Calculated properties

- InGaZnO4 (IGZO) (#10), complex formed by a zinc-on-gallium antisite and oxygen-site nitrogen, with its cations ordered, on the O site with 2 Ga + 2 Zn neighbours at a mean 2.03 Å, net spin 1 μB at charge -1 and 0 μB at charge -2: DD-r²SCAN (remark: the pair isn't bound at some charges) ΔQ (-1/-2) 5.11 amu^½ Å, maximum displacement of any atom between the q = -1 and q = -2 geometries 0.36 Å
- monoclinic HfO2 (P21/c), Sr on Hf's site next to interstitial Li, net spin 1 μB at charge +2 and 0 μB at charge +1: HSE ΔQ (+2/+1) 3.34 amu^½ Å, maximum displacement of any atom between the q = +2 and q = +1 geometries 0.30 Å
- 3C-silicon carbide, silicon-site iron, net spin 4 μB at charge 0 and 5 μB at charge -1: r²SCAN ΔQ (0/-1) 0.72 amu^½ Å, maximum displacement of any atom between the q = 0 and q = -1 geometries 0.05 Å
- ordered Hf0.5Zr0.5O2 (#7), oxygen-site carbon, on the O site with 2 Hf + 2 Zr neighbours at a mean 2.19 Å, and after taking an electron on the O site with 2 Hf + 2 Zr neighbours at a mean 2.19 Å, net spin 0 μB at charge +4 and 1 μB at charge +3, in a metastable form at charge +3: DD-r²SCAN (remark: it has rearranged away from the named sites) ΔQ (+4/+3) 4.59 amu^½ Å, maximum displacement of any atom between the q = +4 and q = +3 geometries 0.30 Å
- alpha-alumina, complex formed by an interstitial hydrogen atom and aluminum-site gallium, net spin 1 μB at charge -2 and 0 μB at charge -3, in a metastable form at charge -2: DD-r²SCAN (remark: it has rearranged away from the named sites; the pair isn't bound at some charges) ΔQ (-2/-3) 2.06 amu^½ Å, maximum displacement of any atom between the q = -2 and q = -3 geometries 0.27 Å
- diamond cubic silicon (#227), complex formed by a substitutional zinc impurity and a substitutional indium impurity, net spin 1 μB at charge 0 and 0 μB at charge -1: HSE ΔQ (0/-1) 0.84 amu^½ Å, maximum displacement of any atom between the q = 0 and q = -1 geometries 0.05 Å
- wurtzite GaN (P63mc), Zn on Ga's site next to a vacancy of Ga, net spin 2 μB at charge -2 and 1 μB at charge -3, in a metastable form at charge -3: r²SCAN (remark: the pair isn't bound at some charges) ΔQ (-2/-3) 1.46 amu^½ Å, maximum displacement of any atom between the q = -2 and q = -3 geometries 0.09 Å
- monoclinic zirconia, zirconium-site tantalum, net spin 0 μB at charge +1 and 1 μB at charge 0: r²SCAN ΔQ (+1/0) 1.16 amu^½ Å, maximum displacement of any atom between the q = +1 and q = 0 geometries 0.09 Å
- interstitial O near the interface of monoclinic HfO2(001) on amorphous SiO2, 6.3 Å into the monoclinic HfO2 from interface 1, bonded to 3 Hf + 1 O at charge +2, bonded to 3 Hf at charge -2: HSE (remark: one site in one model; the defect moves or rebonds away from this site; its depth differs with its charge; this method missed its lab check; includes rebonding) ΔQ (0/-2) 16.5 amu^½ Å
- β-silicon nitride, complex formed by nitrogen-site carbon and silicon-site boron, on the N site with 3 Si neighbours at a mean 1.73 Å, net spin 0 μB at charge 0 and 1 μB at charge -1: HSE ΔQ (0/-1) 3.32 amu^½ Å, maximum displacement of any atom between the q = 0 and q = -1 geometries 0.56 Å